First-principles data

r²SCAN run on La3Pt2Ge4 (C2/m) finished: nearest neighbours (Pt–Ge) = 2.48 Å, nearest neighbours (La–Ge) = 3.14 Å
r²SCAN run on Zr₄AsP₂ (Cmcm) finished: interband ε2 (3 eV) = 11, interband ε2 (5 eV) = 9.7